Calculated properties

[DD-PBE0 on HSE06 geometries] aluminum nitride AlN, zinc–zinc defect pair (Zn_Al–Zn_Al), charge 0, spin 1, about Cs symmetry, nucleus: Al with 4 N at 1.87 to 1.90 Å, 4.38 Å from the atom with the most spin, mean of 2 alike (remark: sensitive to the k-mesh; the isotropic part lacks core polarization): isotropic component of the aluminum-27 hyperfine interaction = -12.2 MHz, ²⁷Al anisotropic hyperfine constant b (A∥ = a + 2b) = 0.56 MHz
[HSE] theta-Al2O3, fluorine–vacancy defect pair (F_O–Va_O), charge 0, spin 1/2, on the O site with 3 Al at a mean 1.83 Å and the O site with 3 Al at a mean 1.79 Å, about C1 symmetry, nucleus: Al with 2 O at 1.82 to 1.85 Å and 1 Al at 2.46 Å, with the most spin (remark: the isotropic part lacks core polarization): isotropic component of the aluminum-27 hyperfine interaction = 13.7 MHz, ²⁷Al anisotropic hyperfine constant b (A∥ = a + 2b) = 33.6 MHz